DFT results

KLaHf2O6 (Amm2) (started as Cm) was studied in GGA-PBEsol, where its energy relative to the Amm2 structure equals 0.00 meV/atom.

Within HSE, TaAu2Cu (P4/mmm) is found to have a theoretical band gap of 0.00 eV.

Within HSE12, PdSe2 (Pa-3) is found to have a density of states within about 0.4 eV of the Fermi level of 0.395 states/eV per atom.

Within vdW-DF-cx, Ta2LuYN4O2 (Fmm2) is found to have a hole mass (harmonic mean over directions) of 0.314 m_e.